With r2SCAN+rVV10//rev-vdW-DF2, we obtain for HCOOH* → CHOH* + O* on Ru(0001) precovered with 5.9 O/nm² (1.02 nm² cell) (remark: the same calculation in rev-vdW-DF2 missed its lab check on clean surfaces' barriers; the barrier may be too high, as the path starts above the reactants' lowest state) a barrier height from the adsorbed reactant to the transition state of 1.23 eV, a reverse activation barrier from the separately adsorbed products of 1.04 eV and a coverage-induced shift of the transition-state energy from its clean-surface value, both relative to the gas phase of 0.49 eV.